Q: What does GGA-PBEsol give for PbSbAsO6 (P312)?
A: The volume is 13.7 Å³/atom.

Q: What does GGA-PBEsol give for a Sn substitutional on Ta in Ta2O5 (Cmmm) (1 in 8) (remark: doubtful)?
A: The total spin magnetic moment of the cell is 0.062 μ_B and the maximum site-projected spin moment is 0.004 μ_B.